Simulation summary

tetragonal WRu2Ni (space group P4/mmm)
functional: MACE-MPA-0 (machine-learned potential)
remark: without LO-TO splitting
highest phonon wavenumber at q = 0 (without LO–TO splitting): 206 cm-1

CaIn2S3O (space group Cm)
functional: HSE
K_0: 60 GPa

tetragonal TaNbMn2 (space group P4/mmm)
functional: BEEF-vdW
remark: without LO-TO splitting
highest phonon wavenumber at q = 0 (without LO–TO splitting): 290 cm-1

WMo2Se2Te4 (space group P-6m2)
functional: rVV10
remark: without LO-TO splitting
highest phonon wavenumber at q = 0 (without LO–TO splitting): 277 cm-1

rhombohedral Zr2PtNiGe2 (space group R3m)
functional: TPSS
calculated bandgap: 0.76 eV

hexagonal Ta3Ru2In3 (space group P-62m)
functional: PET-MAD-S 1.6 (machine-learned potential)
remark: without LO-TO splitting
highest phonon wavenumber at q = 0 (without LO–TO splitting): 198 cm-1

monoclinic CsTlTeSe4 (space group Cm)
functional: GGA-PBEsol
VRH shear modulus G: 8.64 GPa
E_VRH: 22.27 GPa
VRH Poisson's ratio: 0.288
speed of sound (longitudinal, polycrystalline): 2.215 km/s
transverse wave speed c_T in a polycrystalline solid: 1.208 km/s

hexagonal Ti4GaC2P (space group P-6m2)
functional: HSE
V/N: 12.9 Å³ per atom

tetragonal RuPtGa2 (space group P4/mmm)
functional: GGA-PBEsol
softest optical mode frequency at q = 0 (negative if unstable): 102.2 cm-1
phonon-limited in-plane resistivity ρ_ab at 300 K: 14.03 μΩ cm
phonon-limited resistivity along the c axis at 300 K: 13.74 μΩ cm
λ_e-ph: 0.363
average distance an electron travels between collisions at 300 K: 13.48 nm

CsInC2S6 (space group R-3)
functional: HSE
calculated bandgap: 1.61 eV

rhombohedral dimolybdenum nitride (space group R-3m), at p = 8 GPa
functional: HSE
softest optical mode frequency at q = 0 (negative if unstable): 139.6 cm-1

hexagonal BaCaBiH (space group P-6m2)
functional: HSE
E_form: -0.86 eV/atom

orthorhombic ZrNbMo2N4 (space group Pmm2)
functional: TM
remark: doubtful: it includes the strain energy of another functional's geometry
E_form: -0.97 eV/atom

cubic RbKS (space group F-43m)
functional: GGA-PBEsol
V/N: 35.2 Å³ per atom

ZrSn3SSe7 (space group P3m1)
functional: optB88-vdW
remark: without LO-TO splitting
highest phonon wavenumber at q = 0 (without LO–TO splitting): 291 cm-1

cubic HfPtNiZn (space group F-43m), (111) biaxial strain, ε = -1%
functional: PET-OMat-S (machine-learned potential)
softest optical mode frequency at q = 0 (negative if unstable): 92.81 cm-1

Mg8Cu2AlZn (space group P422)
functional: SevenNet-l3i5 (machine-learned potential)
V/N: 19.4 Å³ per atom

MgYScHfO6 (space group R3), -2.4% biaxial strain in the (0001) plane
functional: r²SCAN
remark: without LO-TO splitting
highest phonon wavenumber at q = 0 (without LO–TO splitting): 701 cm-1

triclinic Sr2Si3GeO10 (space group P-1), in the Ca2Si3GeO10 lattice
functional: r²SCAN
softest optical mode frequency at q = 0 (negative if unstable): 67.73 cm-1
mean clamped-ion dielectric constant: 3.218
n_avg (long-wavelength limit, mean over directions): 1.794

tetragonal Ti4IrZn3 (space group P4/mmm), in the Sc4IrZn3 lattice
functional: BEEF-vdW
mean density of states in a window of roughly ±0.2 eV centred on E_F: 1.087 states/eV per atom

tetragonal Hf2ZrAl (space group P4/mmm)
functional: GGA-PBEsol
K_0: 113 GPa

tetragonal Ti4CoAg (space group P4/mmm)
functional: DFT-LDA
mean density of states in a window of roughly ±0.2 eV centred on E_F: 0.749 states/eV per atom
largest atomic spin magnetic moment: 0.000 μ_B

Ca2SF2 (space group P-3m1)
functional: GW (G0W0@HSE06)
calculated bandgap: 6.04 eV

tetragonal CuGaSiSe4 (space group I-4)
functional: GGA-PBEsol
V/N: 22.6 Å³ per atom

hexagonal Ca2Zn2SiGe (space group P-6m2)
functional: WC
mean density of states in a window of roughly ±0.2 eV centred on E_F: 0.217 states/eV per atom

trigonal TiTa2Si2C5 (space group P3m1)
functional: r²SCAN
density ρ: 7.062 g cm⁻³
average nearest-neighbor distance: 1.978 Å
lattice constant a: 3.242 Å
length of lattice vector c: 13.59 Å
average distance from the Ta site to its 4 nearest neighbors: 2.062 Å

tetragonal OsGa3 (space group P42/mnm)
functional: r²SCAN
lattice constant a: 6.483 Å
length of lattice vector c: 6.788 Å
density ρ: 9.298 g cm⁻³
average nearest-neighbor distance: 2.454 Å
minimum distance from Os to its nearest neighbors: 2.433 Å
longest Os–X distance (X = first-shell neighbor): 2.953 Å

orthorhombic Lu4P3Sb (space group Cmmm)
functional: PET-OMat-S (machine-learned potential)
VRH shear modulus G: 52.07 GPa
E_VRH: 128.5 GPa
VRH Poisson's ratio: 0.234
speed of sound (longitudinal, polycrystalline): 4.258 km/s
transverse wave speed c_T in a polycrystalline solid: 2.509 km/s
Debye characteristic temperature from elastic data: 291.3 K

orthorhombic Cs3H2F (space group Immm), (001) biaxial strain, ε = -0.75%
functional: SevenNet-l3i5 (machine-learned potential)
V/N: 32.7 Å³ per atom

orthorhombic La2Ag4ZnIn3 (space group Amm2), +2.25% [100]/[010] shear strain
functional: HSE
E_strain: 1.472 meV/atom
shear stress σ_s: 0.823 GPa

monoclinic Li2AlCoO4 (space group P2/m)
functional: N12
calculated direct band gap: 1.288 eV

triclinic LaYO4 (space group P1), (010) biaxial strain, ε = +1.5%
functional: DFT-LDA
calculated bandgap: 2.21 eV